NpSbTe [P4/nmm]
functional: r2SCAN+rVV10
Sb–Sb nearest-neighbor distance: 3.06 Å
d$_{NN}$(Np–Te): 3.19 Å

C$_{12}$H$_{34}$Cl$_6$O$_{14}$Tb$_2$ [P-1]
functional: r2SCAN+rVV10
d$_{NN}$(H–O): 0.98 Å
d$_{NN}$(H–C): 1.09 Å
d$_{NN}$(H–Cl): 1.97 Å
d$_{NN}$(Tb–O): 2.34 Å

ZrCu [Pm-3m]
functional: r²SCAN
d$_{NN}$(Zr–Cu): 2.83 Å

SrV$_2$TeO$_8$ [C2/m]
functional: r²SCAN
d$_{NN}$(V–O): 1.64 Å
d$_{NN}$(Te–O): 2.11 Å
d$_{NN}$(Sr–O): 2.55 Å

SrAg$_2$SnSeS$_3$ [P1]
functional: r2SCAN+rVV10
d$_{NN}$(Sn–S): 2.40 Å
d$_{NN}$(Ag–S): 2.46 Å
d$_{NN}$(Sn–Se): 2.52 Å
d$_{NN}$(Sr–S): 3.19 Å

Cs2NpI4Cl2 [C2/m]
functional: r2SCAN+U
d$_{NN}$(Np–Cl): 2.58 Å
d$_{NN}$(Np–I): 3.02 Å
d$_{NN}$(Cs–Cl): 3.61 Å

Lu$_5$As$_2$O$_{10}$Cl [C2/m]
functional: r²SCAN
d$_{NN}$(As–O): 1.75 Å
d$_{NN}$(Lu–O): 2.16 Å
d$_{NN}$(As–Cl): 2.98 Å

BaAu$_2$Ge$_2$ [I4/mmm]
functional: r²SCAN
Ge–Ge nearest-neighbor distance: 2.63 Å
d$_{NN}$(Au–Ge): 2.67 Å
d$_{NN}$(Ba–Au): 3.51 Å

Rh$_3$S$_8$ [P2$_1$/c]
functional: r²SCAN
S–S nearest-neighbor distance: 2.08 Å
d$_{NN}$(Rh–S): 2.36 Å

V$_4$RuIr$_5$ [P4/mmm]
functional: r²SCAN
d$_{NN}$(V–Ir): 2.65 Å
d$_{NN}$(Ru–Ir): 2.70 Å

Rh5Ge3 [Pbam]
functional: r²SCAN
d$_{NN}$(Rh–Ge): 2.40 Å

Y6Ni2Cu [Immm]
functional: r²SCAN
Ni–Ni nearest-neighbor distance: 2.27 Å
d$_{NN}$(Y–Ni): 2.72 Å
d$_{NN}$(Y–Cu): 2.96 Å

Sr$_3$Zn$_4$Ga$_4$ [Immm]
functional: r²SCAN
d$_{NN}$(Zn–Ga): 2.53 Å
d$_{NN}$(Sr–Ga): 3.32 Å
d$_{NN}$(Sr–Zn): 3.35 Å

TiMnCoGe [F-43m]
functional: r²SCAN
d$_{NN}$(Mn–Ge): 2.50 Å
d$_{NN}$(Ti–Co): 2.50 Å
d$_{NN}$(Ti–Mn): 2.50 Å

Rb2NpF6 [P-31m]
functional: r2SCAN+U
d$_{NN}$(Np–F): 2.18 Å
d$_{NN}$(Rb–F): 2.80 Å

Ba$_3$ScTi$_2$O$_9$ [P-3m1]
functional: r²SCAN
d$_{NN}$(Ti–O): 1.92 Å
d$_{NN}$(Sc–O): 2.11 Å
d$_{NN}$(Ba–O): 2.85 Å

K2CePuO4 [P2/m]
functional: r2SCAN+U
d$_{NN}$(Pu–O): 2.39 Å
d$_{NN}$(Ce–O): 2.42 Å
d$_{NN}$(K–O): 2.82 Å

EuNp(PO4)2 [P-1]
functional: r²SCAN
d$_{NN}$(P–O): 1.53 Å
d$_{NN}$(Np–O): 2.40 Å
d$_{NN}$(Eu–O): 2.45 Å

Ba5Zn2(BO3)4F2 [C2/c]
functional: r²SCAN
d$_{NN}$(B–O): 1.37 Å
d$_{NN}$(Zn–O): 1.91 Å
d$_{NN}$(Ba–F): 2.60 Å
d$_{NN}$(Ba–O): 2.68 Å

HfPtGa$_2$ [Cmcm]
functional: r²SCAN
Ga–Ga nearest-neighbor distance: 2.51 Å
d$_{NN}$(Pt–Ga): 2.53 Å
d$_{NN}$(Hf–Pt): 2.80 Å

Ba3CaSn2O9 [P-3m1]
functional: r²SCAN
d$_{NN}$(Sn–O): 2.04 Å
d$_{NN}$(Ca–O): 2.25 Å
d$_{NN}$(Ba–O): 2.96 Å

SnSiS$_3$ [P2$_1$/c]
functional: r2SCAN+rVV10
d$_{NN}$(Si–S): 2.10 Å
d$_{NN}$(Sn–S): 2.62 Å

ErAuIn [P-62m]
functional: r²SCAN
d$_{NN}$(Au–In): 2.81 Å
d$_{NN}$(Er–Au): 3.05 Å

LaCr(AsO$_4$)$_2$ [P-3m1]
functional: r2SCAN+U
d$_{NN}$(As–O): 1.67 Å
d$_{NN}$(Cr–O): 1.96 Å
d$_{NN}$(La–O): 2.56 Å

LaPdGe$_3$ [P2/m]
functional: r²SCAN
Ge–Ge nearest-neighbor distance: 2.45 Å
d$_{NN}$(Pd–Ge): 2.46 Å
d$_{NN}$(La–Ge): 3.19 Å

LaY$_2$Te$_4$ [Cmcm]
functional: r2SCAN+rVV10
d$_{NN}$(Y–Te): 3.01 Å
d$_{NN}$(La–Te): 3.22 Å

K$_2$NaAg$_3$(CN)$_6$ [P-31m]
functional: r²SCAN
d$_{NN}$(C–N): 1.16 Å
d$_{NN}$(Ag–C): 2.04 Å
d$_{NN}$(Na–N): 2.50 Å
d$_{NN}$(K–N): 2.85 Å

PdCrF$_6$ [P-1]
functional: r2SCAN+U
d$_{NN}$(Cr–F): 1.87 Å
d$_{NN}$(Pd–F): 1.98 Å

La$_2$MgZr [P4/mmm]
functional: r²SCAN
La–La nearest-neighbor distance: 3.45 Å
Mg–Mg nearest-neighbor distance: 3.45 Å
Zr–Zr nearest-neighbor distance: 3.45 Å

SrNiPdBi$_2$ [P2$_1$/m]
functional: r²SCAN
d$_{NN}$(Ni–Bi): 2.58 Å
d$_{NN}$(Pd–Bi): 2.76 Å
d$_{NN}$(Sr–Pd): 3.28 Å

Na3CeSc3Se8 [R-3m]
functional: r2SCAN+rVV10
d$_{NN}$(Sc–Se): 2.72 Å
d$_{NN}$(Ce–Se): 2.84 Å
d$_{NN}$(Na–Se): 2.97 Å

Ce$_2$CoTiS$_5$ [Cmc2$_1$]
functional: r²SCAN
d$_{NN}$(Co–S): 2.24 Å
d$_{NN}$(Ti–S): 2.37 Å
d$_{NN}$(Ce–S): 2.87 Å